| Compound | Symmetry | Method | Remark | E$_{f}$ [eV/atom] |
|---|---|---|---|---|
| LiCrNbO$_{4}$ | Imma | optB88-vdW | doubtful: it includes the strain energy of another functional's geometry | -2.41 |
| CaZnSeTe | R3m | PET-MAD-S 1.6 (machine-learned potential) | - | -1.18 |
| ordered RuGe$_{0.75}$Sn$_{0.25}$ | R3 | r²SCAN | doubtful: it includes the strain energy of another functional's geometry | -0.18 |
| CeIr$_{5}$ | P6/mmm | r²SCAN | - | -0.38 |
| Ba$_{3}$ZrHf$_{2}$O$_{9}$ | P4/mmm | GGA-PBEsol | - | -3.44 |
| Ti$_{2}$Hf$_{2}$VN$_{5}$ | I4mm | GGA-PBEsol | - | -1.77 |
| InGaAlAs$_{3}$ | P3m1 | GGA-PBE | - | -0.34 |
| CaBi$_{3}$ | Pm-3m | PW91 | - | -0.42 |
| AgSnN | P6$_{3}$mc | DFT-LDA | - | 0.21 |
| RuH$_{3}$ | R-3c | GGA-PBEsol | doubtful: it includes the strain energy of another functional's geometry | 0.21 |
| Co2NiMn | I4/mmm | GGA-PBE | - | 0.07 |
| MgIn2SiO6 | P-6m2 | DFT-LDA | doubtful: it includes the strain energy of another functional's geometry | -2.28 |